DFT results

gadolinium aluminate perovskite was studied in PBEsol+SOC, where its magnetic moment equals 1.39 Bohr magnetons per atom. Ag$_{3}$SF$_{2}$ (space group Immm) was studied in GGA-PBEsol, where its lowest q = 0 optical phonon frequency ν$_{opt}$ (minus sign if imaginary) equals 17.88 cm-1. Within DD-RSH-CAM, Cr substituting for Mg (6-fold site) in Mg$_{3}$Nb$_{6}$O$_{11}$ (space group P-3m1) (1 in every 6 substituted) is found to have a calculated widest band gap in the vicinity of the Fermi level of 0.678 eV, a calculated energy of the lowest unoccupied state relative to the highest occupied state of 0.000 eV and a largest local spin magnetic moment μ$_{spin}$ of 2.911 Bohr magnetons. Gd2TaNbO8 (space group P2) was studied in SevenNet-l3i5 (machine-learned potential), where its bulk modulus K equals 137 GPa. Te substituting for Cl in K$_{2}$MgCl$_{2}$I$_{2}$ (space group I4/mmm) (1 in every 10 substituted) was studied in r²SCAN, where its net spin magnetic moment per cell equals 1 Bohr magnetons and its largest local spin magnetic moment μ$_{spin}$ equals 0.468 Bohr magnetons. A (100)-oriented surface of YGeS (space group P4/nmm) (film thickness 11.2 Å) was studied in HISS+SOC, where its calculated electronic band gap equals 0.00 eV. Within r²SCAN, Au substituting for Ga in chalcopyrite AGSe (1 in every 8 substituted) is found to have an a of 5.965 Å, a lattice parameter c of 11.24 Å, an average of the 4 shortest interatomic distances from the doping site of 2.544 Å and a per-atom volume change ΔV/V$_{0}$ of 0.509 %. Within GGA-PBEsol, a neutral Yb vacancy in cubic Laves phase YbCo$_{2}$ (periodic cell with 24 atoms) (remark: doubtful) is found to have a density of electronic states g(E) within roughly 0.4 eV on either side of the Fermi level of 2.699 states/eV per atom and a net spin magnetic moment per cell of 22.66 Bohr magnetons. Within DFT-LDA, a (010)-oriented surface of InTaO$_{3}$ (space group C2/m) (film thickness 8.3 Å) is found to have an ionisation energy of 4.75 eV. Within MACE-MPA-0 (machine-learned potential), a (101)-oriented surface of Sc$_{2}$RuZn$_{2}$ (space group I4/mmm) (film thickness 12.6 Å) is found to have a surface energy per unit area of 1.48 J/m^2. Zr$_{4}$AsN$_{3}$ (space group Pm-3m) was studied in GGA-PBEsol (remark: doubtful: the cell and its end members may not have kept one structure), where its mixing enthalpy with respect to Fm-3m ZrN and Fm-3m ZrAs equals 507.7 meV/atom. A (11-20)-oriented surface of Ga$_{5}$NP$_{3}$As (space group R3m) (film thickness 3.8 Å) was studied in HSE, where its electron affinity (EA) equals 3.26 eV. A (010)-oriented surface of Rb$_{2}$PdO$_{2}$ (space group Cmc2$_{1}$) (film thickness 16.8 Å) was studied in r2SCAN+D3(BJ), where its surface energy per unit area equals 0.81 J/m^2. Y$_{3}$Sc$_{2}$AlN$_{6}$ (space group C2/m) was studied in GGA-PBEsol (remark: without LO-TO splitting), where its top zone-centre optical mode equals 607 cm-1. Within optB88-vdW, a neutral Y vacancy in La$_{2}$YSn (space group P4/mmm) (periodic cell with 32 atoms) is found to have a density of electronic states g(E) within roughly 0.4 eV on either side of the Fermi level of 1.199 states/eV per atom. The (110) surface of Zr2MoAu (space group P4/mmm) (9.6 Å film) was studied in LDA (VWN), where its density of electronic states g(E) within roughly 0.2 eV on either side of the Fermi level equals 0.956 states/eV per atom. Pd substituting for Ge in Hf$_{2}$Ge (space group I4/mcm) (Pd doping level: 25%) was studied in r²SCAN, where its density of electronic states g(E) within roughly 0.4 eV on either side of the Fermi level equals 0.641 states/eV per atom. Within r²SCAN, V8AlGe2 (space group C2/m) is found to have an enthalpy of formation of -0.27 eV/atom. Within HSE, a (001) film of Zr$_{4}$NbC$_{4}$ (ca. 9 Å thick, in the ordered crystal's own setting) (remark: doubtful: this k-mesh is coarse for a metal) is found to have an E$_{vac}$ − E$_{F}$ of 3.37 eV. A (11-20)-oriented surface of Ta$_{2}$RuCoSi$_{2}$ (space group R-3m) (film thickness 5.9 Å) was studied in HSE (remark: doubtful: it includes the strain energy of another functional's geometry), where its surface energy per unit area equals 2.15 J/m^2. A neutral Ag-on-Ca antisite in CaAgAl6 (space group P4/mmm) (32-atom cell, from the pure elements) was studied in GGA-PBEsol, where its formation energy E$_{f}$ equals 2.59 eV. A neutral Ca-on-Ir antisite in CaNb2Ir2 (space group I4/mmm) (25-atom cell) was studied in HISS, where its density of electronic states g(E) within roughly 0.4 eV on either side of the Fermi level equals 0.525 states/eV per atom. A (001)-oriented surface of CrRu$_{2}$ (space group C2/m) (film thickness 18.1 Å) was studied in r²SCAN (remark: doubtful: the run may have ended in a false, metastable or unconverged electronic or spin state), where its density of electronic states g(E) within roughly 0.2 eV on either side of the Fermi level equals 1.052 states/eV per atom, its spin polarisation of the electronic states near the Fermi level equals 8.71 % and its largest local spin magnetic moment μ$_{spin}$ equals 2.063 Bohr magnetons. Within GGA-PBEsol, a neutral Rh vacancy (site 2 of 3) in Y6Rh5Pd (space group Cmmm) (36-atom cell) is found to have a density of electronic states g(E) within roughly 0.4 eV on either side of the Fermi level of 0.512 states/eV per atom.